Computed values

Task: estimate the LAK ΔSCF on r2SCAN geometries result for a Zn atom (neighbours O at 1.92, 1.96, 2.00 and 2.16 Å; nearest metal Ga at 2.84 Å) in amorphous Ga-Zn-O with Ga:Zn = 1:1 (non-defective cell, melt-quench realization 1) (remark: not checked against measurements; a learned potential made the glass).
Answer: Zn 2p chemical shift in binding energy, referenced to the average of all Zn sites in the defect-free film 0.34 eV

Task: estimate the LAK on r2SCAN geometries result for the F-43m GaAs host with selenium incorporated at 3.7% of the arsenic lattice positions (8.1×10²⁰ cm⁻³) (periodic dopants in the neutral charge state, lattice vectors of the r2SCAN-relaxed undoped host, spin-orbit effects omitted) (remark: the same calculation in HSE06 missed its lab check; the sampled k-points may miss some valleys).
Answer: optical band gap widening (undoped host, same electron concentration, jellium background) 0.651 eV, Drude effective mass of the pure host with as many conduction electrons on a homogeneous positive background 0.217 m_0 and bare plasma frequency ωp of the dopant-free host with equally many electrons in jellium 2.27 eV

Task: estimate the r2SCAN molecular dynamics result for one impact of a neutral 15 eV Ar atom on uncovered Ru(0001) substrate (perpendicular incidence, nominal impact point 0.1 Å from the midpoint of the top layer's widest interatomic gap, incidence axis 1.46 and 1.58 Å from Ru atoms in that layer, Ts = 0 K, depth zero at the host's topmost atom and increasing into the bulk) (remark: one trajectory, not a mean).
Answer: kinetic energy of the projectile at t = 56.7 fs 1.05 eV, kinetic energy of the projectile at t = 76 fs 3.41 eV, kinetic energy of the projectile at t = 91.2 fs 4.21 eV, kinetic energy of the projectile at t = 105.4 fs 4.44 eV, kinetic energy of the projectile at t = 119.4 fs 4.48 eV and kinetic energy of the projectile at t = 133.4 fs 4.46 eV

Q: What does r2SCAN-D4//ωB97X-D3(BJ) give for the gas-phase dissociation CuCp(NMe3) → Cu(NMe3) + Cp (remark: not checked against measurements)?
A: The bond dissociation energy D_0 is 3.18 eV.

Q: What does LAK on r2SCAN geometries give for an O atom (bonded to 1 Ga and 3 Zn; 2.85 Å from the defect) at interstitial H (charge -1; as H on metal; nearest metals Zn at 1.6 Å, Ga at 2.4 Å, Zn at 2.8 Å, Zn at 2.9 Å and Zn at 3.0 Å) in amorphous In-Ga-Zn oxide (In:Ga:Zn = 1:3:6) (remark: such values missed their lab check; a learned potential made the glass; usually not the lowest form at this charge)?
A: The ¹⁷O QCC (C_Q) is 2.10 MHz.

Q: What does ωB97M-V/SMD//B3LYP-D4 with no outer waters give for the aqueous species TaO(OH)4(H2O)⁻ (distorted octahedral singlet complex)?
A: The Ta–oxo Wiberg bond index is 1.60, the smallest WBI between Ta and coordinated OH⁻ is 0.65, the largest Wiberg index between tantalum and any coordinated OH⁻ is 0.76 and the Ta–O(water) Wiberg bond order is 0.16.

Task: estimate the r²SCAN result for an In atom (bonded to 6 O; 3.56 Å from the defect) at an O vacancy (charge 0; the missing O was bonded to 3 In; nearest metals In at 1.6 Å, In at 2.0 Å, In at 2.3 Å, In at 3.6 Å and In at 3.6 Å) in amorphous In-Zn-O with In:Zn = 2:1 (remark: not checked against measurements; a learned potential made the glass; it may ionize in a larger cell; with the core hole its sign may differ).
Answer: initial-state In 1s core-level shift (CLS) from the mean In binding energy in the defect-free film -0.28 eV and initial-state contribution to the In 1s binding energy shift, referenced to the same atom with no defect present 0.03 eV

Task: estimate the RPBE//rev-vdW-DF2 result for cyclo[CH(CH2CH3)CH2CH2CH2CH2]* → cyclo[C(CH2CH3)CH2CH2CH2CH2]* + H* on Ni(111).
Answer: ETS relative to the gas-phase reactant 1.85 eV